Q: What does scalar-relativistic r2SCAN give for the isolated neutral Ca–Cu diatomic system (energetically most favorable electronic state identified)?
A: The highest occupied molecular orbital energy at a separation of 0.2 Å is -4.34 eV, the highest occupied molecular orbital energy at a separation of 0.25 Å is -4.52 eV, the highest occupied molecular orbital energy at a separation of 0.3 Å is -4.57 eV, the highest occupied molecular orbital energy at a separation of 0.35 Å is -4.90 eV, the highest occupied molecular orbital energy at a separation of 0.4 Å is -5.03 eV and the highest occupied molecular orbital energy at a separation of 0.45 Å is -3.87 eV.

Task: estimate the scalar-relativistic r2SCAN result for an isolated pair of neutral F and Y atoms (lowest electronic state found).
Answer: highest occupied molecular orbital energy at a separation of 1 Å -2.43 eV, highest occupied molecular orbital energy at a separation of 1.1 Å -3.34 eV, highest occupied molecular orbital energy at a separation of 1.2 Å -3.41 eV, highest occupied molecular orbital energy at a separation of 1.3 Å -3.51 eV, highest occupied molecular orbital energy at a separation of 1.4 Å -3.62 eV and highest occupied molecular orbital energy at a separation of 1.5 Å -3.73 eV

Task: estimate the scalar-relativistic r2SCAN result for an isolated pair of neutral Xe and Hf atoms (lowest electronic state found).
Answer: highest occupied molecular orbital energy at a separation of 0.4 Å -5.00 eV, highest occupied molecular orbital energy at a separation of 0.45 Å -4.58 eV, highest occupied molecular orbital energy at a separation of 0.5 Å -4.96 eV, highest occupied molecular orbital energy at a separation of 0.6 Å -4.41 eV, highest occupied molecular orbital energy at a separation of 0.7 Å -4.05 eV and highest occupied molecular orbital energy at a separation of 0.8 Å -3.91 eV

Task: estimate the scalar-relativistic r2SCAN result for the isolated neutral Ne–Nb diatomic system (energetically most favorable electronic state identified).
Answer: highest occupied molecular orbital energy at a separation of 1.1 Å -3.80 eV, highest occupied molecular orbital energy at a separation of 1.2 Å -3.49 eV, highest occupied molecular orbital energy at a separation of 1.3 Å -3.45 eV, highest occupied molecular orbital energy at a separation of 1.4 Å -2.42 eV, highest occupied molecular orbital energy at a separation of 1.5 Å -2.68 eV and highest occupied molecular orbital energy at a separation of 1.6 Å -2.93 eV

Task: estimate the scalar-relativistic r2SCAN result for the isolated neutral He–Zr diatomic system (energetically most favorable electronic state identified).
Answer: highest occupied molecular orbital energy at a separation of 0.3 Å -4.37 eV, highest occupied molecular orbital energy at a separation of 0.35 Å -4.02 eV, highest occupied molecular orbital energy at a separation of 0.4 Å -3.56 eV, highest occupied molecular orbital energy at a separation of 0.45 Å -3.25 eV, highest occupied molecular orbital energy at a separation of 0.5 Å -3.02 eV and highest occupied molecular orbital energy at a separation of 0.6 Å -2.74 eV

Q: What does scalar-relativistic r2SCAN give for the isolated neutral O–Fe diatomic system (energetically most favorable electronic state identified)?
A: The highest occupied molecular orbital energy at a separation of 0.125 Å is -6.18 eV, the highest occupied molecular orbital energy at a separation of 0.15 Å is -6.27 eV, the highest occupied molecular orbital energy at a separation of 0.2 Å is -5.30 eV, the highest occupied molecular orbital energy at a separation of 0.25 Å is -5.22 eV, the highest occupied molecular orbital energy at a separation of 0.3 Å is -5.48 eV and the highest occupied molecular orbital energy at a separation of 0.35 Å is -5.76 eV.

Q: What does scalar-relativistic r2SCAN give for the isolated neutral K–Kr diatomic system (energetically most favorable electronic state identified)?
A: The highest occupied molecular orbital energy at a separation of 2 Å is -2.38 eV, the highest occupied molecular orbital energy at a separation of 2.2 Å is -2.36 eV, the highest occupied molecular orbital energy at a separation of 2.4 Å is -2.35 eV, the highest occupied molecular orbital energy at a separation of 2.6 Å is -2.35 eV, the highest occupied molecular orbital energy at a separation of 2.8 Å is -2.37 eV and the highest occupied molecular orbital energy at a separation of 3 Å is -2.39 eV.

Q: What does scalar-relativistic r2SCAN give for an isolated pair of neutral Fe and Kr atoms (lowest electronic state found)?
A: The highest occupied molecular orbital energy at a separation of 0.25 Å is -5.79 eV, the highest occupied molecular orbital energy at a separation of 0.3 Å is -6.12 eV, the highest occupied molecular orbital energy at a separation of 0.35 Å is -4.12 eV, the highest occupied molecular orbital energy at a separation of 0.4 Å is -3.68 eV, the highest occupied molecular orbital energy at a separation of 0.45 Å is -4.47 eV and the highest occupied molecular orbital energy at a separation of 0.5 Å is -3.90 eV.

Task: estimate the scalar-relativistic r2SCAN result for the isolated neutral Be–F diatomic system (energetically most favorable electronic state identified).
Answer: highest occupied molecular orbital energy at a separation of 0.25 Å -3.43 eV, highest occupied molecular orbital energy at a separation of 0.3 Å -3.20 eV, highest occupied molecular orbital energy at a separation of 0.35 Å -3.06 eV, highest occupied molecular orbital energy at a separation of 0.4 Å -2.96 eV, highest occupied molecular orbital energy at a separation of 0.45 Å -2.56 eV and highest occupied molecular orbital energy at a separation of 0.5 Å -3.19 eV

Q: What does scalar-relativistic r2SCAN give for the isolated neutral Ge–Y diatomic system (energetically most favorable electronic state identified)?
A: The highest occupied molecular orbital energy at a separation of 0.7 Å is -3.45 eV, the highest occupied molecular orbital energy at a separation of 0.8 Å is -4.08 eV, the highest occupied molecular orbital energy at a separation of 0.9 Å is -3.86 eV, the highest occupied molecular orbital energy at a separation of 1 Å is -3.42 eV, the highest occupied molecular orbital energy at a separation of 1.1 Å is -3.01 eV and the highest occupied molecular orbital energy at a separation of 1.2 Å is -2.66 eV.

Task: estimate the scalar-relativistic r2SCAN result for the isolated neutral Br–Tl diatomic system (energetically most favorable electronic state identified).
Answer: highest occupied molecular orbital energy at a separation of 1.4 Å -4.06 eV, highest occupied molecular orbital energy at a separation of 1.5 Å -4.26 eV, highest occupied molecular orbital energy at a separation of 1.6 Å -4.49 eV, highest occupied molecular orbital energy at a separation of 1.8 Å -5.01 eV, highest occupied molecular orbital energy at a separation of 2 Å -5.57 eV and highest occupied molecular orbital energy at a separation of 2.2 Å -6.06 eV

Q: What does scalar-relativistic r2SCAN give for an isolated pair of neutral Co and Xe atoms (lowest electronic state found)?
A: The highest occupied molecular orbital energy at a separation of 1.3 Å is -5.03 eV, the highest occupied molecular orbital energy at a separation of 1.4 Å is -5.13 eV, the highest occupied molecular orbital energy at a separation of 1.5 Å is -4.73 eV, the highest occupied molecular orbital energy at a separation of 1.6 Å is -4.41 eV, the highest occupied molecular orbital energy at a separation of 1.8 Å is -3.99 eV and the highest occupied molecular orbital energy at a separation of 2 Å is -3.91 eV.

Task: estimate the scalar-relativistic r2SCAN result for the isolated neutral Ca–Ge diatomic system (energetically most favorable electronic state identified).
Answer: highest occupied molecular orbital energy at a separation of 0.2 Å -4.12 eV, highest occupied molecular orbital energy at a separation of 0.25 Å -4.83 eV, highest occupied molecular orbital energy at a separation of 0.3 Å -5.25 eV, highest occupied molecular orbital energy at a separation of 0.35 Å -5.15 eV, highest occupied molecular orbital energy at a separation of 0.4 Å -5.07 eV and highest occupied molecular orbital energy at a separation of 0.45 Å -4.35 eV

Task: estimate the scalar-relativistic r2SCAN result for the isolated neutral C–Sb diatomic system (energetically most favorable electronic state identified) (remark: the basis may hold a barely bound electron too tightly).
Answer: highest occupied molecular orbital energy at a separation of 0.15 Å -0.82 eV

Q: What does scalar-relativistic r2SCAN give for the isolated neutral Mo–Os diatomic system (energetically most favorable electronic state identified)?
A: The highest occupied molecular orbital energy at a separation of 1.4 Å is -3.67 eV, the highest occupied molecular orbital energy at a separation of 1.5 Å is -3.73 eV, the highest occupied molecular orbital energy at a separation of 1.6 Å is -3.80 eV, the highest occupied molecular orbital energy at a separation of 1.8 Å is -3.99 eV and the highest occupied molecular orbital energy at a separation of 2 Å is -4.09 eV.

Task: estimate the scalar-relativistic r2SCAN result for the isolated neutral Sc–Sn diatomic system (energetically most favorable electronic state identified).
Answer: highest occupied molecular orbital energy at a separation of 2 Å -4.16 eV, highest occupied molecular orbital energy at a separation of 2.2 Å -3.78 eV and highest occupied molecular orbital energy at a separation of 2.4 Å -4.06 eV

Q: What does scalar-relativistic r2SCAN give for the isolated neutral Ne–Ga diatomic system (energetically most favorable electronic state identified)?
A: The highest occupied molecular orbital energy at a separation of 0.15 Å is -2.09 eV, the highest occupied molecular orbital energy at a separation of 0.2 Å is -2.48 eV, the highest occupied molecular orbital energy at a separation of 0.25 Å is -2.76 eV, the highest occupied molecular orbital energy at a separation of 0.3 Å is -2.01 eV, the highest occupied molecular orbital energy at a separation of 0.35 Å is -2.21 eV and the highest occupied molecular orbital energy at a separation of 0.4 Å is -2.69 eV.

Q: What does scalar-relativistic r2SCAN give for the isolated neutral Al–Rh diatomic system (energetically most favorable electronic state identified)?
A: The highest occupied molecular orbital energy at a separation of 1.1 Å is -3.54 eV, the highest occupied molecular orbital energy at a separation of 1.2 Å is -4.17 eV, the highest occupied molecular orbital energy at a separation of 1.3 Å is -4.66 eV, the highest occupied molecular orbital energy at a separation of 1.4 Å is -4.37 eV, the highest occupied molecular orbital energy at a separation of 1.5 Å is -4.04 eV and the highest occupied molecular orbital energy at a separation of 1.6 Å is -3.85 eV.

Task: estimate the scalar-relativistic r2SCAN result for the isolated neutral Si–Cs diatomic system (energetically most favorable electronic state identified).
Answer: highest occupied molecular orbital energy at a separation of 0.6 Å -3.43 eV, highest occupied molecular orbital energy at a separation of 0.7 Å -3.56 eV, highest occupied molecular orbital energy at a separation of 0.8 Å -3.61 eV, highest occupied molecular orbital energy at a separation of 0.9 Å -3.97 eV, highest occupied molecular orbital energy at a separation of 1 Å -3.80 eV and highest occupied molecular orbital energy at a separation of 1.1 Å -2.92 eV

Q: What does scalar-relativistic r2SCAN give for the isolated neutral Ne–Na diatomic system (energetically most favorable electronic state identified)?
A: The highest occupied molecular orbital energy at a separation of 0.8 Å is -3.70 eV, the highest occupied molecular orbital energy at a separation of 0.9 Å is -3.25 eV, the highest occupied molecular orbital energy at a separation of 1 Å is -2.92 eV, the highest occupied molecular orbital energy at a separation of 1.1 Å is -2.86 eV, the highest occupied molecular orbital energy at a separation of 1.2 Å is -2.83 eV and the highest occupied molecular orbital energy at a separation of 1.3 Å is -2.81 eV.

Q: What does scalar-relativistic r2SCAN give for the isolated neutral S–Sr diatomic system (energetically most favorable electronic state identified)?
A: The highest occupied molecular orbital energy at a separation of 1.8 Å is -3.32 eV, the highest occupied molecular orbital energy at a separation of 2 Å is -3.85 eV and the highest occupied molecular orbital energy at a separation of 2.2 Å is -4.12 eV.

Q: What does scalar-relativistic r2SCAN give for the isolated neutral Cl–I diatomic system (energetically most favorable electronic state identified)?
A: The highest occupied molecular orbital energy at a separation of 1.2 Å is -4.57 eV, the highest occupied molecular orbital energy at a separation of 1.3 Å is -4.70 eV, the highest occupied molecular orbital energy at a separation of 1.4 Å is -4.89 eV, the highest occupied molecular orbital energy at a separation of 1.5 Å is -5.11 eV, the highest occupied molecular orbital energy at a separation of 1.6 Å is -5.35 eV and the highest occupied molecular orbital energy at a separation of 1.8 Å is -5.85 eV.

Task: estimate the scalar-relativistic r2SCAN result for the isolated neutral Sn–Hg diatomic system (energetically most favorable electronic state identified).
Answer: highest occupied molecular orbital energy at a separation of 0.4 Å -3.09 eV, highest occupied molecular orbital energy at a separation of 0.45 Å -5.53 eV, highest occupied molecular orbital energy at a separation of 0.5 Å -6.38 eV, highest occupied molecular orbital energy at a separation of 0.6 Å -2.60 eV, highest occupied molecular orbital energy at a separation of 0.7 Å -4.02 eV and highest occupied molecular orbital energy at a separation of 0.8 Å -5.23 eV

Task: estimate the scalar-relativistic r2SCAN result for an isolated pair of neutral Mg and Hf atoms (lowest electronic state found).
Answer: highest occupied molecular orbital energy at a separation of 2 Å -3.58 eV, highest occupied molecular orbital energy at a separation of 2.2 Å -3.41 eV, highest occupied molecular orbital energy at a separation of 2.4 Å -3.92 eV, highest occupied molecular orbital energy at a separation of 2.6 Å -3.99 eV and highest occupied molecular orbital energy at a separation of 2.8 Å -4.04 eV

Q: What does scalar-relativistic r2SCAN give for the isolated neutral Ne–Ag diatomic system (energetically most favorable electronic state identified)?
A: The highest occupied molecular orbital energy at a separation of 0.5 Å is -4.31 eV, the highest occupied molecular orbital energy at a separation of 0.6 Å is -5.17 eV, the highest occupied molecular orbital energy at a separation of 0.7 Å is -3.56 eV, the highest occupied molecular orbital energy at a separation of 0.8 Å is -2.99 eV, the highest occupied molecular orbital energy at a separation of 0.9 Å is -2.64 eV and the highest occupied molecular orbital energy at a separation of 1 Å is -2.35 eV.

Q: What does scalar-relativistic r2SCAN give for an isolated pair of neutral Ar and Cr atoms (lowest electronic state found)?
A: The highest occupied molecular orbital energy at a separation of 0.5 Å is -5.78 eV, the highest occupied molecular orbital energy at a separation of 0.6 Å is -6.44 eV, the highest occupied molecular orbital energy at a separation of 0.7 Å is -5.27 eV, the highest occupied molecular orbital energy at a separation of 0.8 Å is -5.45 eV, the highest occupied molecular orbital energy at a separation of 0.9 Å is -4.01 eV and the highest occupied molecular orbital energy at a separation of 1 Å is -4.06 eV.

Task: estimate the scalar-relativistic r2SCAN result for the isolated neutral Sb–Te diatomic system (energetically most favorable electronic state identified).
Answer: highest occupied molecular orbital energy at a separation of 1.4 Å -2.96 eV, highest occupied molecular orbital energy at a separation of 1.5 Å -3.10 eV, highest occupied molecular orbital energy at a separation of 1.6 Å -3.23 eV, highest occupied molecular orbital energy at a separation of 1.8 Å -3.51 eV, highest occupied molecular orbital energy at a separation of 2 Å -3.83 eV and highest occupied molecular orbital energy at a separation of 2.2 Å -4.17 eV

Q: What does scalar-relativistic r2SCAN give for the isolated neutral Cl–Sr diatomic system (energetically most favorable electronic state identified)?
A: The highest occupied molecular orbital energy at a separation of 1.8 Å is -2.96 eV, the highest occupied molecular orbital energy at a separation of 2 Å is -3.11 eV and the highest occupied molecular orbital energy at a separation of 2.2 Å is -3.30 eV.

Q: What does scalar-relativistic r2SCAN give for the isolated neutral N–Al diatomic system (energetically most favorable electronic state identified)?
A: The highest occupied molecular orbital energy at a separation of 0.7 Å is -5.70 eV, the highest occupied molecular orbital energy at a separation of 0.8 Å is -5.80 eV, the highest occupied molecular orbital energy at a separation of 0.9 Å is -5.96 eV, the highest occupied molecular orbital energy at a separation of 1 Å is -6.24 eV, the highest occupied molecular orbital energy at a separation of 1.1 Å is -6.71 eV and the highest occupied molecular orbital energy at a separation of 1.2 Å is -6.89 eV.

Task: estimate the scalar-relativistic r2SCAN result for the isolated neutral Pt–Bi diatomic system (energetically most favorable electronic state identified).
Answer: highest occupied molecular orbital energy at a separation of 1.6 Å -4.43 eV, highest occupied molecular orbital energy at a separation of 1.8 Å -4.31 eV, highest occupied molecular orbital energy at a separation of 2 Å -4.40 eV, highest occupied molecular orbital energy at a separation of 2.2 Å -4.57 eV and highest occupied molecular orbital energy at a separation of 2.4 Å -4.76 eV

Task: estimate the scalar-relativistic r2SCAN result for the isolated neutral Cr–W diatomic system (energetically most favorable electronic state identified).
Answer: highest occupied molecular orbital energy at a separation of 0.3 Å -5.45 eV, highest occupied molecular orbital energy at a separation of 0.35 Å -5.40 eV, highest occupied molecular orbital energy at a separation of 0.4 Å -5.52 eV, highest occupied molecular orbital energy at a separation of 0.45 Å -2.98 eV, highest occupied molecular orbital energy at a separation of 0.5 Å -3.41 eV and highest occupied molecular orbital energy at a separation of 0.6 Å -3.01 eV

Q: What does scalar-relativistic r2SCAN give for the isolated neutral O–Rb diatomic system (energetically most favorable electronic state identified)?
A: The highest occupied molecular orbital energy at a separation of 1.6 Å is -4.32 eV, the highest occupied molecular orbital energy at a separation of 1.8 Å is -4.95 eV and the highest occupied molecular orbital energy at a separation of 2 Å is -4.31 eV.